Simulation summary

LDA run on Ta4FeP [P4/mcc], Nb substituting for Ta, 1 in 16 finished: near-Fermi-level density of states (DOS, window half-width ≈ 0.4 eV) = 0.864 states/eV per atom
LDA (VWN) run on A15 Nb₃Al [Pm-3n] finished: near-Fermi-level density of states (DOS, window half-width ≈ 0.4 eV) = 1.318 states/eV per atom
r2SCAN run on LaScAl₂ [Fm-3m], neutral V_{Sc} defect, 32 atoms/cell finished: near-Fermi-level density of states (DOS, window half-width ≈ 0.4 eV) = 0.485 states/eV per atom
LDA run on Sn₄GeSi₃ [R3m], neutral V_{Si} defect (next to 3 Si and 1 Sn), 32 atoms/cell (remark: doubtful: the average over energy may be far from the value at the Fermi level itself, and can even change the other way) finished: near-Fermi-level density of states (DOS, window half-width ≈ 0.4 eV) = 0.242 states/eV per atom
r2SCAN run on Sc₃Cu [Immm], neutral Cuᵢ defect, 36 atoms/cell finished: near-Fermi-level density of states (DOS, window half-width ≈ 0.4 eV) = 1.041 states/eV per atom
HISS run on Pd2CuSn [P4/mmm], Ga substituting for Sn, 1 in 8 finished: near-Fermi-level density of states (DOS, window half-width ≈ 0.4 eV) = 0.343 states/eV per atom
LDA run on SrPtAgGa₂ [Cmme], Au_{Ag} defect, 1/6 substitution finished: near-Fermi-level density of states (DOS, window half-width ≈ 0.4 eV) = 0.515 states/eV per atom
r2SCAN run on W₂Si [P-31m] finished: near-Fermi-level density of states (DOS, window half-width ≈ 0.4 eV) = 0.406 states/eV per atom
r2SCAN+D3(BJ)-ATM run on Zr₅P₂S₄ [R-3m], neutral V_{Zr} defect (site 2 of 3), 33 atoms/cell finished: near-Fermi-level density of states (DOS, window half-width ≈ 0.4 eV) = 0.382 states/eV per atom
PBEsol run on BaSrRhGe [R3m], neutral V_{Ba} defect, 28 atoms/cell finished: near-Fermi-level density of states (DOS, window half-width ≈ 0.4 eV) = 0.908 states/eV per atom
HSE06 run on WAl12 [Im-3] (remark: doubtful) finished: near-Fermi-level density of states (DOS, window half-width ≈ 0.4 eV) = 0.254 states/eV per atom
PBEsol run on Y2IrNi3Ga4 [C222], Co substituting for Ni (4-fold site), 1 in 9 finished: near-Fermi-level density of states (DOS, window half-width ≈ 0.4 eV) = 0.619 states/eV per atom
r2SCAN run on Y₂Rh₃PdIn₂ [P3m1], neutral Pd_{Rh} defect (next to 3 In, 1 Pd, 3 Rh and 4 Y), 32 atoms/cell finished: near-Fermi-level density of states (DOS, window half-width ≈ 0.4 eV) = 0.559 states/eV per atom
N12 run on HfGe [Fm-3m] finished: near-Fermi-level density of states (DOS, window half-width ≈ 0.4 eV) = 0.274 states/eV per atom
SCAN run on MoRu₃Ge₄ [R3] finished: near-Fermi-level density of states (DOS, window half-width ≈ 0.4 eV) = 0.602 states/eV per atom
PBEsol run on Hf₃Zr₃Al₂C₂ [Cm] finished: near-Fermi-level density of states (DOS, window half-width ≈ 0.4 eV) = 0.656 states/eV per atom, alloy formation enthalpy from the Cmcm parent compounds Zr₃AlC and Hf₃AlC = 0.651 meV/atom